First-principles data

formula, space group, theory, result
Ag2CoV2Se6, No. 12, r2SCAN, Se 4p electron count per atom (filled states) 4.5; Se 4p-band center vs. EF (occupied states) -3.32 eV
C10H8AuCl2N3O3, No. 15, r2SCAN+rVV10, N 2p electron count per atom (filled states) 2.8; occupied N 2p band centre relative to the VBM -6.50 eV; H 1s electron count per atom (filled states) 0.6; occupied H 1s band centre relative to the VBM -6.21 eV; Cl 3p electron count per atom (filled states) 5.4; occupied Cl 3p band centre relative to the VBM -2.51 eV
K2Ag2PuSe4, No. 12, r2SCAN+rVV10, K 3p electron count per atom (filled states) 6.0; occupied K 3p band centre relative to the VBM -13.84 eV; Ag 4d electron count per atom (filled states) 9.8; occupied Ag 4d band centre relative to the VBM -3.83 eV; Pu 6d electron count per atom (filled states) 2.4; Pu 5f electron count per atom (filled states) 5.1
AgAu5Zn2, No. 71, r2SCAN, Ag 4d electron count per atom (filled states) 9.9; Ag 4d-band center vs. EF (occupied states) -4.50 eV; Au 5d electron count per atom (filled states) 9.8; Au 5d-band center vs. EF (occupied states) -4.63 eV; Zn 3d electron count per atom (filled states) 10; Zn 3d-band center vs. EF (occupied states) -7.73 eV
La5Ge5Si2, No. 12, r2SCAN, Ge 4p electron count per atom (filled states) 2.8; Ge 4p-band center vs. EF (occupied states) -2.38 eV; Si 3p electron count per atom (filled states) 2.7; Si 3p-band center vs. EF (occupied states) -3.44 eV
NiCuAs, No. 129, r2SCAN, As 4p electron count per atom (filled states) 3.9; As 4p-band center vs. EF (occupied states) -4.56 eV
BaCrAsO6, No. 149, r2SCAN+U, As 4p electron count per atom (filled states) 1.1; occupied As 4p band centre relative to the VBM -5.41 eV; O 2p electron count per atom (filled states) 4.9; occupied O 2p band centre relative to the VBM -2.69 eV
K2Ba2NpO6, C2/m, r2SCAN+U, K 3p electron count per atom (filled states) 6.0; occupied K 3p band centre relative to the VBM -12.73 eV; Ba 5p electron count per atom (filled states) 5.9; occupied Ba 5p band centre relative to the VBM -10.79 eV; Np 6d electron count per atom (filled states) 1.7; occupied Np 6d band centre relative to the VBM -2.54 eV
K2AgTaSe4, No. 70, r2SCAN+rVV10, K 3p electron count per atom (filled states) 6.0; occupied K 3p band centre relative to the VBM -13.57 eV; Ag 4d electron count per atom (filled states) 9.8; occupied Ag 4d band centre relative to the VBM -3.66 eV; Ta 5d electron count per atom (filled states) 3.8; Se 4p electron count per atom (filled states) 4.7
Hf4Co7Si6, No. 229, r2SCAN, Hf 5d electron count per atom (filled states) 3.2; Hf 5d-band center vs. EF (occupied states) -3.57 eV; Co 3d electron count per atom (filled states) 8.0; Co 3d-band center vs. EF (occupied states) -2.39 eV; Si 3p electron count per atom (filled states) 3.0; Si 3p-band center vs. EF (occupied states) -4.36 eV
cadmium mercury tetrathiocyanate (HgCd(SCN)4), No. 82, r2SCAN, N 2p electron count per atom (filled states) 3.8; occupied N 2p band centre relative to the VBM -3.43 eV; S 3p electron count per atom (filled states) 4.3; occupied S 3p band centre relative to the VBM -2.13 eV
Li6Hf2ZrN6, No. 162, r2SCAN, Hf 5d electron count per atom (filled states) 2.1; occupied Hf 5d band centre relative to the VBM -3.01 eV; Zr 4d electron count per atom (filled states) 2.1; occupied Zr 4d band centre relative to the VBM -3.01 eV; N 2p electron count per atom (filled states) 4.5; occupied N 2p band centre relative to the VBM -2.29 eV
Mg2Ir2Si, No. 15, r2SCAN, Ir 5d electron count per atom (filled states) 8.4; Ir 5d-band center vs. EF (occupied states) -2.98 eV; Si 3p electron count per atom (filled states) 3.0; Si 3p-band center vs. EF (occupied states) -4.47 eV
LiIrTl2H6, P-3m1, r2SCAN, Ir 5d electron count per atom (filled states) 8.0; occupied Ir 5d band centre relative to the VBM -2.07 eV; Tl 6s electron count per atom (filled states) 1.9; occupied Tl 6s band centre relative to the VBM -3.78 eV; Tl 6p electron count per atom (filled states) 0.9; occupied Tl 6p band centre relative to the VBM -2.97 eV
Ba2YHfO6, No. 225, r2SCAN, Ba 5p electron count per atom (filled states) 5.9; Ba 5p-band center vs. EF (occupied states) -10.84 eV; Y 4d electron count per atom (filled states) 1.3; Y 4d-band center vs. EF (occupied states) -2.09 eV; Hf 5d electron count per atom (filled states) 1.8; Hf 5d-band center vs. EF (occupied states) -2.46 eV
lead manganite (PbMnO3), No. 15, r2SCAN+U, Pb 6s electron count per atom (filled states) 1.9; occupied Pb 6s band centre relative to the VBM -5.48 eV; Pb 6p electron count per atom (filled states) 0.8; occupied Pb 6p band centre relative to the VBM -3.52 eV; Mn 3d electron count per atom (filled states) 4.8; occupied Mn 3d band centre relative to the VBM -4.30 eV
K2YNb5O15, No. 65, r2SCAN, O 2p electron count per atom (filled states) 4.9; occupied O 2p band centre relative to the VBM -2.56 eV
Ca2YbSbBr3, P4/mmm, r2SCAN+rVV10, Yb 5d electron count per atom (filled states) 1.3; occupied Yb 5d band centre relative to the VBM -4.70 eV; Yb 4f electron count per atom (filled states) 13.9; occupied Yb 4f band centre relative to the VBM -0.10 eV; Sb 5s electron count per atom (filled states) 1.6; occupied Sb 5s band centre relative to the VBM -9.66 eV
Ti2FeGa, No. 123, r2SCAN, Ga 4p electron count per atom (filled states) 2.6; Ga 4p-band center vs. EF (occupied states) -3.14 eV
MgWNi14, P4/mmm, r2SCAN, W 5d electron count per atom (filled states) 5.1; W 5d-band center vs. EF (occupied states) -3.71 eV; Ni 3d electron count per atom (filled states) 8.8; Ni 3d-band center vs. EF (occupied states) -2.23 eV
tetragonal yttrium oxyfluoride, -, r2SCAN, Y 4d electron count per atom (filled states) 1.1; occupied Y 4d band centre relative to the VBM -2.34 eV; O 2p electron count per atom (filled states) 4.9; occupied O 2p band centre relative to the VBM -1.34 eV; F 2p electron count per atom (filled states) 5.6; occupied F 2p band centre relative to the VBM -3.30 eV
TlIn2GaF6, No. 148, r2SCAN, Tl 6s electron count per atom (filled states) 1.8; occupied Tl 6s band centre relative to the VBM -3.54 eV; Tl 6p electron count per atom (filled states) 0.6; occupied Tl 6p band centre relative to the VBM -2.81 eV; In 5s electron count per atom (filled states) 1.6; occupied In 5s band centre relative to the VBM -1.60 eV
W2Cu3Ga8, No. 220, r2SCAN, Ga 4p electron count per atom (filled states) 2.1; Ga 4p-band center vs. EF (occupied states) -4.07 eV
Sc3MgCo, P21/m, r2SCAN, Sc 3d electron count per atom (filled states) 1.9; Sc 3d-band center vs. EF (occupied states) -1.25 eV; Co 3d electron count per atom (filled states) 7.9; Co 3d-band center vs. EF (occupied states) -2.22 eV
CeCl3·7H2O, No. 2, r2SCAN+rVV10, Ce 5d electron count per atom (filled states) 1.1; occupied Ce 5d band centre relative to the VBM -5.96 eV; Ce 4f electron count per atom (filled states) 1.2; occupied Ce 4f band centre relative to the VBM -0.25 eV; O 2p electron count per atom (filled states) 4.9; occupied O 2p band centre relative to the VBM -6.73 eV
Sr4Cu2Au5, No. 10, r2SCAN, Cu 3d electron count per atom (filled states) 9.9; Cu 3d-band center vs. EF (occupied states) -2.74 eV; Au 5d electron count per atom (filled states) 9.8; Au 5d-band center vs. EF (occupied states) -4.66 eV
La3Co7B2, No. 12, r2SCAN, B 2p electron count per atom (filled states) 2.7; B 2p-band center vs. EF (occupied states) -3.78 eV
C9H12ClCuN5O6, No. 2, r2SCAN+rVV10, N 2p electron count per atom (filled states) 2.9; occupied N 2p band centre relative to the VBM -5.99 eV; H 1s electron count per atom (filled states) 0.5; occupied H 1s band centre relative to the VBM -7.09 eV; Cl 3p electron count per atom (filled states) 5.1; occupied Cl 3p band centre relative to the VBM -3.74 eV
CaMg2Zn2Sn2, No. 166, r2SCAN, Zn 3d electron count per atom (filled states) 10; Zn 3d-band center vs. EF (occupied states) -8.01 eV; Sn 5s electron count per atom (filled states) 1.7; Sn 5s-band center vs. EF (occupied states) -7.73 eV; Sn 5p electron count per atom (filled states) 4.1; Sn 5p-band center vs. EF (occupied states) -2.71 eV
EuMg(CO3)2, No. 148, r2SCAN, Eu 5d electron count per atom (filled states) 0.7; occupied Eu 5d band centre relative to the VBM -7.49 eV; Eu 4f electron count per atom (filled states) 7.0; occupied Eu 4f band centre relative to the VBM -0.06 eV; C 2p electron count per atom (filled states) 1.4; occupied C 2p band centre relative to the VBM -10.28 eV
gallium orthophosphate (GaPO4), No. 148, r2SCAN, Ga 4s electron count per atom (filled states) 0.5; occupied Ga 4s band centre relative to the VBM -7.39 eV; Ga 4p electron count per atom (filled states) 0.8; occupied Ga 4p band centre relative to the VBM -4.42 eV; P 3p electron count per atom (filled states) 1.0; occupied P 3p band centre relative to the VBM -4.75 eV
high-temperature LiTa3O8, No. 51, r2SCAN, Ta 5d electron count per atom (filled states) 2.3; occupied Ta 5d band centre relative to the VBM -4.09 eV; O 2p electron count per atom (filled states) 4.9; occupied O 2p band centre relative to the VBM -2.73 eV